Relaxed structures from a DFT study of Re on Si's site at the 90° Shockley partial in Si (Fd-3m)

They can include metastable forms and reference structures, such as a clean host or a free molecule. Learned potentials proposed many of the starting structures, and made any amorphous part.

The defect in the dipole's cell (ReSi575, charge -1), relaxed in r2SCAN:
576
Lattice="18.8433 -18.9121 -0.0004 21.0148 18.9121 -0.0003 0 0 15.3992" pbc="T T T"
Si 16.451 -12.988 0.044
Si 23.082 -12.986 0.047
Si 18.668 -12.198 0.04
Si 25.254 -12.149 0.042
Si 11.934 -9.837 0.03
Si 18.645 -9.837 0
Si 14.173 -9.04 -0.002
Si 7.473 -6.65 0.05
Si 9.705 -5.783 0.046
Si 31.794 -2.939 0.007
Si 30.728 3.418 0.048
Si 30.726 5.819 0.036
Si 32.952 6.68 0.043
Si 26.254 9.059 0
Si 28.493 9.864 0.03
Si 15.164 12.158 0.023
Si 21.75 12.211 0.034
Si 17.336 12.995 0.032
Si 23.965 13 0.045
Si 21 -16.148 0.098
Si 16.541 -15.35 0.084
Si 9.695 -3.367 0.067
Si 5.061 -2.745 0.105
Si 35.342 2.755 0.093
Si 8.642 2.898 0.129
Si 4.333 3.572 0.101
Si 17.235 15.347 0.076
Si 23.864 15.361 0.087
Si 19.408 16.161 0.089
Si 31.253 -0.677 0.224
Si 37.919 -0.395 0.18
Si 2.466 0.405 0.186
Si 35.651 0.394 0.223
Si 4.726 -0.39 0.257
Si 9.085 0.619 0.533
Si 11.358 0.628 1.424
Si 15.751 -0.395 1.694
Si 24.688 0.391 1.698
Si 13.153 -3.471 1.825
Si 19.914 -3.54 1.833
Si 15.456 -2.741 1.822
Si 22.151 -2.733 1.826
Si 22.422 -0.383 1.756
Si 18.015 0.392 1.758
Si 18.29 2.742 1.819
Si 24.98 2.742 1.831
Si 11.773 2.91 1.785
Si 20.526 3.547 1.833
Si 27.276 3.494 1.834
Si 13.989 3.593 1.805
Si 14.051 5.932 1.844
Si 15.293 -9.838 1.928
Si 21.967 -9.821 1.922
Si 28.518 -9.798 1.869
Si 17.526 -9.054 1.918
Si 24.168 -8.996 1.915
Si 30.727 -6.797 1.863
Si 17.565 -6.69 1.878
Si 24.227 -6.637 1.881
Si 32.9 -5.981 1.943
Si 13.088 -5.851 1.879
Si 19.799 -5.899 1.872
Si 26.441 -5.817 1.868
Si 26.644 -3.446 1.853
Si 28.878 -2.541 1.889
Si 20.632 5.907 1.87
Si 27.334 5.868 1.886
Si 16.259 6.697 1.866
Si 22.866 6.7 1.88
Si 9.683 6.798 1.863
Si 16.28 9.04 1.903
Si 22.897 9.063 1.917
Si 11.902 9.802 1.865
Si 25.128 9.85 1.93
Si 18.475 9.851 1.914
Si 17.685 -16.139 2.015
Si 19.884 -15.343 2.014
Si 13.078 -13.016 1.974
Si 19.788 -12.984 1.97
Si 15.309 -12.211 1.963
Si 21.988 -12.182 1.964
Si 10.813 -9.02 1.956
Si 10.828 -6.616 1.959
Si 6.315 -5.882 1.98
Si 32.824 -3.649 1.988
Si 6.241 -3.51 2.018
Si 34.958 -2.781 2.002
Si 8.463 -2.646 2.029
Re 29.721 -0.294 1.997
Si 31.915 2.681 2.003
Si 5.432 2.77 2.036
Si 34.158 3.52 2.005
Si 7.562 3.661 2.042
Si 7.504 5.992 1.97
Si 29.592 6.638 1.952
Si 29.607 9.04 1.956
Si 18.436 12.206 1.953
Si 25.103 12.221 1.965
Si 20.633 13.002 1.964
Si 20.525 15.358 2.006
Si 22.722 16.153 2.018
Si 34.485 -0.452 2.111
Si 1.392 -0.4 2.103
Si 38.995 0.41 2.093
Si 5.796 0.423 2.206
Si 32.147 0.311 2.268
Si 8.079 -0.309 2.392
Si 12.377 -0.303 3.42
Si 27.836 0.316 3.403
Si 14.673 0.404 3.595
Si 29.652 -3.794 3.727
Si 25.432 -2.748 3.723
Si 12.028 -2.644 3.742
Si 19.092 -0.4 3.691
Si 25.625 -0.397 3.666
Si 21.348 0.407 3.696
Si 14.999 2.747 3.722
Si 17.223 3.534 3.748
Si 10.771 3.758 3.737
Si 18.638 -9.844 3.847
Si 25.226 -9.823 3.841
Si 14.166 -9.048 3.848
Si 20.853 -9.048 3.84
Si 27.421 -9.05 3.797
Si 14.2 -6.666 3.809
Si 20.89 -6.691 3.8
Si 27.431 -6.732 3.782
Si 29.651 -6.083 3.792
Si 16.456 -5.901 3.798
Si 23.104 -5.885 3.793
Si 16.56 -3.538 3.754
Si 23.212 -3.534 3.754
Si 18.824 -2.752 3.754
Si 28.339 2.646 3.765
Si 21.613 2.759 3.756
Si 23.874 3.546 3.758
Si 17.325 5.89 3.786
Si 23.972 5.91 3.801
Si 10.778 6.063 3.776
Si 12.998 6.737 3.775
Si 19.54 6.696 3.799
Si 26.225 6.682 3.816
Si 12.999 9.057 3.794
Si 19.57 9.055 3.835
Si 15.195 9.833 3.828
Si 21.784 9.851 3.847
Si 20.998 -16.151 3.946
Si 16.533 -15.357 3.929
Si 16.445 -12.995 3.892
Si 23.079 -12.99 3.895
Si 18.662 -12.205 3.887
Si 25.251 -12.157 3.888
Si 11.925 -9.849 3.879
Si 7.473 -6.651 3.9
Si 9.705 -5.783 3.896
Si 9.696 -3.367 3.917
Si 35.33 2.75 3.934
Si 30.675 3.379 3.902
Si 4.332 3.569 3.95
Si 30.699 5.795 3.889
Si 32.933 6.662 3.895
Si 26.253 9.062 3.853
Si 28.492 9.863 3.881
Si 15.158 12.169 3.866
Si 21.749 12.211 3.884
Si 17.331 13 3.88
Si 23.965 13 3.895
Si 17.224 15.354 3.927
Si 23.864 15.36 3.935
Si 19.4 16.162 3.931
Si 31.781 -2.959 3.975
Si 5.061 -2.746 3.955
Si 37.874 -0.398 3.993
Si 2.466 0.403 4.033
Si 35.58 0.38 4.025
Si 8.644 2.898 3.979
Si 4.726 -0.391 4.106
Si 31.191 -0.719 4.249
Si 9.088 0.619 4.384
Si 28.925 -0.636 5.212
Si 11.361 0.627 5.276
Si 15.75 -0.396 5.546
Si 28.642 -2.928 5.617
Si 22.385 -0.382 5.641
Si 18.015 0.391 5.613
Si 24.623 0.423 5.611
Si 11.774 2.909 5.636
Si 28.52 -9.798 5.72
Si 30.742 -6.804 5.725
Si 17.564 -6.692 5.728
Si 24.164 -6.696 5.723
Si 13.087 -5.852 5.729
Si 19.798 -5.9 5.721
Si 26.368 -5.93 5.701
Si 26.425 -3.594 5.661
Si 13.153 -3.471 5.675
Si 19.91 -3.541 5.685
Si 15.456 -2.741 5.673
Si 22.147 -2.735 5.678
Si 18.289 2.74 5.67
Si 24.958 2.763 5.693
Si 20.525 3.547 5.685
Si 27.255 3.503 5.7
Si 13.991 3.592 5.656
Si 14.052 5.931 5.696
Si 20.632 5.906 5.72
Si 27.327 5.877 5.745
Si 16.26 6.698 5.715
Si 22.865 6.699 5.731
Si 9.684 6.799 5.713
Si 16.279 9.043 5.749
Si 11.907 9.797 5.725
Si 13.078 -13.023 5.821
Si 19.778 -12.996 5.818
Si 15.307 -12.213 5.811
Si 21.977 -12.2 5.813
Si 15.292 -9.841 5.777
Si 21.945 -9.846 5.77
Si 17.525 -9.056 5.767
Si 10.812 -9.022 5.806
Si 24.14 -9.039 5.762
Si 10.828 -6.617 5.809
Si 32.922 -6.006 5.814
Si 6.316 -5.883 5.83
Si 31.92 2.656 5.843
Si 34.15 3.514 5.848
Si 7.505 5.993 5.82
Si 29.588 6.635 5.808
Si 29.606 9.039 5.807
Si 22.897 9.063 5.768
Si 18.475 9.851 5.763
Si 25.128 9.851 5.782
Si 18.434 12.207 5.8
Si 25.104 12.221 5.815
Si 20.631 13.003 5.811
Si 17.677 -16.145 5.86
Si 19.877 -15.352 5.861
Si 32.871 -3.68 5.879
Si 6.242 -3.511 5.867
Si 34.98 -2.762 5.867
Si 8.464 -2.646 5.878
Si 1.374 -0.401 5.939
Si 38.965 0.402 5.919
Si 5.432 2.771 5.885
Si 7.562 3.662 5.891
Si 20.521 15.361 5.851
Si 22.719 16.153 5.864
Si 34.532 -0.423 5.99
Si 32.221 0.298 6.102
Si 5.798 0.423 6.054
Si 8.08 -0.309 6.241
Si 12.379 -0.303 7.273
Si 28.054 0.315 7.296
Si 14.678 0.403 7.45
Si 25.758 -0.395 7.469
Si 27.422 -9.048 7.648
Si 27.425 -6.728 7.631
Si 29.643 -6.046 7.626
Si 16.457 -5.901 7.648
Si 23.104 -5.885 7.645
Si 29.642 -3.738 7.582
Si 16.559 -3.539 7.605
Si 23.212 -3.528 7.608
Si 18.822 -2.752 7.608
Si 25.435 -2.741 7.585
Si 12.029 -2.645 7.593
Si 19.08 -0.4 7.555
Si 21.329 0.41 7.572
Si 15 2.748 7.575
Si 28.389 2.659 7.602
Si 21.607 2.761 7.613
Si 17.225 3.532 7.599
Si 23.866 3.556 7.624
Si 10.77 3.757 7.587
Si 17.327 5.887 7.635
Si 10.777 6.062 7.627
Si 12.998 6.732 7.628
Si 16.447 -12.991 7.741
Si 23.078 -12.991 7.744
Si 18.664 -12.203 7.737
Si 25.252 -12.157 7.739
Si 11.929 -9.847 7.729
Si 18.637 -9.842 7.698
Si 25.225 -9.823 7.691
Si 14.168 -9.047 7.698
Si 20.853 -9.048 7.69
Si 14.201 -6.666 7.659
Si 20.889 -6.689 7.652
Si 9.706 -5.783 7.746
Si 30.712 5.798 7.74
Si 23.968 5.917 7.659
Si 19.541 6.694 7.65
Si 26.221 6.687 7.674
Si 32.943 6.665 7.744
Si 13.003 9.05 7.65
Si 19.571 9.054 7.684
Si 26.252 9.065 7.707
Si 15.202 9.818 7.685
Si 21.785 9.849 7.697
Si 28.492 9.864 7.732
Si 15.173 12.149 7.728
Si 21.75 12.211 7.731
Si 17.339 12.999 7.733
Si 23.965 13 7.744
Si 20.996 -16.151 7.793
Si 16.537 -15.352 7.777
Si 7.473 -6.65 7.75
Si 9.696 -3.367 7.768
Si 31.775 -2.892 7.795
Si 5.061 -2.745 7.802
Si 35.336 2.755 7.783
Si 8.642 2.898 7.829
Si 30.718 3.381 7.752
Si 4.331 3.568 7.798
Si 17.241 15.354 7.781
Si 23.864 15.36 7.782
Si 19.414 16.162 7.787
Si 4.722 -0.391 7.948
Si 37.904 -0.396 7.855
Si 2.46 0.402 7.87
Si 35.633 0.393 7.891
Si 31.307 -0.612 8.16
Si 9.085 0.619 8.233
Si 11.356 0.627 9.125
Si 29.07 -0.617 9.16
Si 15.754 -0.397 9.405
Si 24.709 0.402 9.435
Si 26.44 -3.581 9.522
Si 13.155 -3.471 9.527
Si 19.914 -3.539 9.538
Si 28.656 -2.9 9.498
Si 15.46 -2.742 9.527
Si 22.152 -2.734 9.534
Si 22.439 -0.385 9.478
Si 18.02 0.391 9.479
Si 18.291 2.741 9.525
Si 24.979 2.75 9.536
Si 11.772 2.909 9.487
Si 20.528 3.546 9.545
Si 27.277 3.481 9.544
Si 13.988 3.592 9.508
Si 14.051 5.931 9.55
Si 15.295 -9.836 9.627
Si 21.948 -9.841 9.62
Si 28.518 -9.796 9.571
Si 17.528 -9.052 9.618
Si 24.144 -9.034 9.612
Si 30.733 -6.782 9.565
Si 17.566 -6.689 9.579
Si 24.17 -6.69 9.575
Si 32.917 -5.991 9.648
Si 13.089 -5.852 9.58
Si 19.8 -5.898 9.574
Si 26.376 -5.92 9.554
Si 20.633 5.906 9.575
Si 27.338 5.863 9.589
Si 16.262 6.688 9.565
Si 22.866 6.7 9.59
Si 9.683 6.8 9.564
Si 16.286 9.027 9.6
Si 22.897 9.064 9.621
Si 11.902 9.812 9.568
Si 18.478 9.848 9.613
Si 25.128 9.85 9.637
Si 18.442 12.203 9.649
Si 17.683 -16.141 9.709
Si 19.881 -15.348 9.711
Si 13.087 -13.015 9.673
Si 19.782 -12.992 9.667
Si 15.314 -12.208 9.662
Si 21.98 -12.196 9.663
Si 10.814 -9.021 9.656
Si 10.829 -6.616 9.659
Si 6.314 -5.881 9.68
Si 32.856 -3.658 9.704
Si 6.239 -3.509 9.716
Si 34.983 -2.761 9.711
Si 8.462 -2.645 9.728
Si 31.95 2.658 9.709
Si 5.43 2.771 9.735
Si 34.17 3.523 9.702
Si 7.56 3.662 9.741
Si 7.504 5.994 9.67
Si 29.595 6.634 9.656
Si 29.609 9.038 9.656
Si 25.102 12.221 9.667
Si 20.638 13.002 9.661
Si 20.535 15.359 9.702
Si 22.729 16.154 9.714
Si 1.395 -0.398 9.79
Si 39 0.41 9.77
Si 34.605 -0.413 9.86
Si 5.789 0.423 9.902
Si 32.324 0.312 10.021
Si 8.074 -0.309 10.09
Si 12.372 -0.304 11.121
Si 28.099 0.309 11.208
Si 25.798 -0.391 11.341
Si 14.667 0.403 11.297
Si 25.449 -2.734 11.449
Si 12.026 -2.645 11.441
Si 19.122 -0.4 11.407
Si 21.395 0.4 11.429
Si 14.997 2.745 11.423
Si 10.768 3.76 11.437
Si 18.643 -9.837 11.548
Si 25.227 -9.82 11.543
Si 14.172 -9.043 11.549
Si 20.858 -9.043 11.541
Si 27.423 -9.042 11.499
Si 14.205 -6.662 11.51
Si 20.897 -6.684 11.504
Si 27.429 -6.721 11.486
Si 29.647 -6.041 11.484
Si 16.463 -5.898 11.501
Si 23.112 -5.879 11.498
Si 29.653 -3.735 11.457
Si 16.569 -3.536 11.458
Si 23.224 -3.521 11.463
Si 18.836 -2.75 11.464
Si 28.404 2.658 11.462
Si 21.626 2.755 11.464
Si 17.221 3.534 11.451
Si 23.889 3.537 11.477
Si 17.325 5.889 11.488
Si 23.978 5.903 11.508
Si 10.775 6.065 11.478
Si 12.994 6.745 11.477
Si 19.539 6.697 11.501
Si 26.234 6.666 11.527
Si 12.995 9.068 11.5
Si 19.571 9.056 11.535
Si 15.202 9.815 11.523
Si 21.784 9.853 11.549
Si 20.996 -16.149 11.646
Si 16.549 -15.345 11.63
Si 16.455 -12.985 11.592
Si 23.079 -12.989 11.595
Si 18.67 -12.198 11.587
Si 25.252 -12.154 11.589
Si 11.932 -9.843 11.58
Si 7.472 -6.65 11.599
Si 9.704 -5.784 11.595
Si 9.694 -3.368 11.616
Si 31.791 -2.897 11.639
Si 35.354 2.762 11.638
Si 30.729 3.39 11.604
Si 4.331 3.57 11.649
Si 30.719 5.804 11.59
Si 32.949 6.67 11.594
Si 26.257 9.052 11.556
Si 28.492 9.863 11.58
Si 15.176 12.142 11.557
Si 21.75 12.213 11.584
Si 17.342 12.994 11.577
Si 23.965 13.003 11.596
Si 17.248 15.347 11.621
Si 23.865 15.363 11.636
Si 19.42 16.16 11.631
Si 5.061 -2.744 11.655
Si 37.949 -0.393 11.706
Si 2.46 0.404 11.731
Si 35.703 0.406 11.745
Si 8.641 2.9 11.679
Si 4.723 -0.389 11.804
Si 31.341 -0.619 12.024
Si 9.082 0.621 12.082
Si 11.354 0.627 12.974
Si 29.13 -0.581 13.104
Si 15.749 -0.396 13.243
Si 18.014 0.392 13.309
Si 24.807 0.385 13.346
Si 11.771 2.909 13.335
Si 28.518 -9.788 13.424
Si 30.727 -6.762 13.433
Si 17.575 -6.684 13.431
Si 24.181 -6.681 13.429
Si 13.088 -5.851 13.429
Si 19.812 -5.892 13.428
Si 26.385 -5.903 13.41
Si 26.46 -3.562 13.388
Si 13.152 -3.471 13.374
Si 19.935 -3.533 13.393
Si 28.678 -2.874 13.372
Si 15.456 -2.741 13.372
Si 22.182 -2.73 13.399
Si 22.503 -0.385 13.353
Si 18.291 2.74 13.37
Si 25.003 2.739 13.397
Si 20.528 3.547 13.385
Si 27.303 3.453 13.42
Si 13.988 3.593 13.354
Si 27.349 5.843 13.449
Si 14.05 5.932 13.393
Si 20.633 5.907 13.42
Si 16.258 6.698 13.416
Si 22.867 6.698 13.432
Si 9.683 6.806 13.415
Si 11.897 9.828 13.425
Si 13.095 -13.006 13.524
Si 19.783 -12.99 13.52
Si 15.321 -12.201 13.512
Si 21.982 -12.193 13.514
Si 15.301 -9.83 13.478
Si 21.953 -9.837 13.472
Si 10.814 -9.019 13.505
Si 17.534 -9.047 13.469
Si 24.149 -9.026 13.464
Si 10.828 -6.615 13.508
Si 32.93 -6.022 13.483
Si 6.315 -5.882 13.529
Si 32.885 -3.706 13.517
Si 34.994 -2.774 13.549
Si 7.504 5.998 13.522
Si 29.597 6.639 13.504
Si 16.28 9.041 13.452
Si 29.608 9.041 13.504
Si 22.898 9.062 13.468
Si 18.475 9.85 13.463
Si 25.129 9.85 13.48
Si 18.437 12.204 13.501
Si 25.103 12.221 13.514
Si 20.634 13.004 13.514
Si 17.684 -16.141 13.565
Si 19.882 -15.347 13.564
Si 6.24 -3.51 13.567
Si 8.462 -2.645 13.578
Si 38.994 0.408 13.643
Si 31.961 2.675 13.557
Si 5.431 2.773 13.586
Si 34.178 3.534 13.552
Si 7.561 3.665 13.592
Si 20.526 15.361 13.556
Si 22.723 16.155 13.568
Si 1.392 -0.398 13.654
Si 34.662 -0.42 13.684
Si 32.418 0.342 13.83
Si 5.793 0.424 13.755
Si 8.076 -0.309 13.941
Si 12.375 -0.303 14.969
Si 14.672 0.405 15.143
Si 19.093 -0.4 15.237
Si 25.971 -0.403 15.249
Si 21.349 0.406 15.242
Si 27.432 -6.706 15.345
Si 16.459 -5.898 15.347
Si 16.562 -3.536 15.303
Si 23.264 -3.516 15.326
Si 18.825 -2.75 15.304
Si 25.503 -2.722 15.338
Si 12.027 -2.644 15.291
Si 28.446 2.623 15.347
Si 14.998 2.748 15.271
Si 21.617 2.758 15.305
Si 17.222 3.535 15.297
Si 23.88 3.544 15.314
Si 10.769 3.758 15.286
Si 17.325 5.891 15.336
Si 10.776 6.063 15.325
Si 12.996 6.737 15.322
Si 19.539 6.697 15.348
Si 12.998 9.057 15.341
Si 25.23 -9.813 15.395
Si 20.862 -9.039 15.393
Si 27.423 -9.03 15.352
Si 14.204 -6.661 15.358
Si 20.908 -6.68 15.357
Si 29.637 -5.998 15.352
Si 23.127 -5.87 15.355
Si 29.62 -3.684 15.367
Si 28.421 0.216 15.394
Si 23.974 5.908 15.352
Si 26.227 6.678 15.364
Si 19.57 9.056 15.384
Si 15.197 9.827 15.382
Si 21.784 9.85 15.396
